First-principles data

zirconium trialuminide contact on aluminum nitride (0001) by r²SCAN with HSE06 band edges (remark: this method failed its lab check) -> Schottky barrier Φn 2.72 eV, Schottky barrier Φp 2.89 eV
silicon carbide (110) (F4̄3m) covered by barium titanate (100) (Amm2) by r²SCAN+rVV10 -> ideal work of separation (W_sep) 2.30 J/m^2, shortest interfacial contact distance 1.64 Å, dipole potential step across the interface -1.26 eV
iron monosilicide (100) (P2₁3) covered by iron(II) fluoride (001) (P4₂/mnm) by r²SCAN+rVV10 -> shortest interfacial contact distance 1.90 Å, dipole potential step across the interface -0.73 eV
dititanium nitride (210) (P4₂/mnm) covered by zirconium tritelluride (101̄) (P2₁/m) by r²SCAN+rVV10 -> ideal work of separation (W_sep) 2.52 J/m^2, shortest interfacial contact distance 2.31 Å, ΔΦ (ZrTe₃ relative to Ti₂N) 0.55 eV
aluminum(100) (Fm3̄m) covered by strontium zirconate (010) (Pnma) by r²SCAN+rVV10 (remark: carriers leaked into the film; it rests on a soft mode; this method missed its lab check) -> static relative permittivity of the film normal to the interface 34.6
BST50(100) (I4mm) [perovskite (110)] covered by lanthanum hafnate (110) (Fd3̄m) by r²SCAN+rVV10 -> ideal work of separation (W_sep) 1.09 J/m^2, shortest interfacial contact distance 1.84 Å, dipole potential step across the interface -0.13 eV
Ge/Si(001) heterojunction with Cl incorporated interstitially at the interface, sheet concentration of 1.69×10¹⁴ atoms/cm² by HSE06 (remark: another sort of site lies lower) -> solute segregation energy ΔE_seg referenced to a bulk-like site in Si -0.03 eV
GaAs₀.₁₂₅Sb₀.₈₇₅/zinc telluride heterojunction, coherently strained to (110)-oriented GaSb by HSE06 with spin–orbit coupling -> valence band offset ΔEv (positive if lower in ZnTe) 0.758 eV, theoretical band gap of GaAs₀.₁₂₅Sb₀.₈₇₅ 0.390 eV, theoretical band gap of ZnTe 1.953 eV